Calculated properties

compound & space group & method & remark & computed band gap E$_{g}$ [eV] & measured \\
\hline
Cs3La2AcSe6 & C2/m & hybrid DFT (HSE06) & - & 3.0 & - \\
CuLa$_{4}$LiO$_{8}$ & Cmmm, #65 & GW (G0W0@r2SCAN) & - & 2.7 & - \\
SmAsS & Pnma & hybrid DFT (HSE06) & 4f levels left out & 0.0 & - \\
Sc$_{2}$PtMgO$_{6}$ & R-3, #148 & hybrid DFT (HSE06) & - & 4.0 & - \\
Zn$_{2}$Nb & Fd-3m, #227 & DFT (r2SCAN) & - & 0.0 & - \\
Mg$_{3}$PN & P4/mbm, #127 & GW (G0W0@r2SCAN) & - & 2.7 & - \\
Ba5AuO & C2/c & hybrid DFT (HSE06) & - & 0.0 & - \\
La$_{6}$Sb$_{3}$Se$_{2}$S & C2/m, #12 & r2SCAN+rVV10 & - & 0.0 & - \\
CsAcSe$_{2}$O$_{8}$ & P-3, #147 & hybrid DFT (HSE06) & - & 6.0 & - \\
CdK$_{2}$SiO$_{4}$ & Pca2$_{1}$, #29 & DFT (r2SCAN) & - & 3.3 & - \\
BaLaCdNbO6 & P1 & hybrid DFT (HSE06) & - & 4.7 & - \\
Sb$_{5}$O$_{7}$I & P-62c, #190 & r2SCAN+rVV10 & - & 2.9 & Sb5O7I (2MC, P21/c): optical gap 3.3 eV (single crystal, 298 K, optical absorption edge) \\
YBa$_{2}$O$_{3}$Br & P4/nmm, #129 & DFT (r2SCAN) & - & 3.9 & - \\
SnSbSe$_{4}$ & P2/m, #10 & r2SCAN+rVV10 & - & 0.0 & - \\
HoBa$_{2}$SbO$_{6}$ & Fm-3m, #225 & hybrid DFT (HSE06) & 4f levels left out & 5.6 & - \\
Ta$_{2}$Sr$_{4}$O$_{9}$ & P2$_{1}$/c, #14 & DFT (r2SCAN) & - & 4.2 & Ta2Sr4O9 (cubic): band gap 4.81 eV (powder) \\
SnRhSb & P2$_{1}$/c, #14 & hybrid DFT (HSE06) & - & 0.0 & - \\
Ga$_{2}$MnMgO$_{6}$ & R3, #146 & hybrid DFT (HSE06) & - & 4.1 & - \\
KLiBeCl4 & P21/m & hybrid DFT (HSE06) & - & 6.6 & - \\
potassium tin tribromide & Cmcm, #63 & hybrid DFT (HSE06) & - & 2.7 & - \\
CsAuSb2 & C2/m & hybrid DFT (HSE06) & - & 0.0 & - \\
RhRuMnTi & F-43m, #216 & DFT (r2SCAN) & - & 0.0 & - \\
NH$_{4}$K$_{5}$Zn$_{4}$Sn$_{5}$S$_{17}$ & I-4m2, #119 & r2SCAN+rVV10 & - & 1.9 & - \\
barium calcium tantalum oxide BaCaTa2O7 & Immm, orthorhombic & hybrid DFT (HSE06) & - & 3.9 & - \\
RhCaNaCl$_{6}$ & P-31c, #163 & hybrid DFT (HSE06) & - & 3.5 & - \\
Yb$_{2}$P$_{2}$O$_{7}$ & C2/m, #12 & hybrid DFT (HSE06) & - & 2.4 & - \\
SnAl$_{5}$Sr$_{2}$Ba$_{3}$ & P-6m2, #187 & DFT (r2SCAN) & - & 0.0 & - \\
TiAl$_{2}$Ac$_{3}$O$_{9}$ & C2/m, #12 & hybrid DFT (HSE06) & - & 2.2 & - \\
Pt$_{2}$TiMgSr & I-4m2, #119 & DFT (r2SCAN) & - & 0.0 & - \\
TaFe$_{2}$Te$_{3}$ & P2$_{1}$/m, #11 & hybrid DFT (HSE06) & - & 0.0 & - \\
manganese orthosilicate & Pnma, #62 & hybrid DFT (HSE06) & - & 3.8 & - \\
PuPbTl$_{2}$Br$_{8}$ & P2/m, #10 & hybrid DFT (HSE06) & - & 0.8 & - \\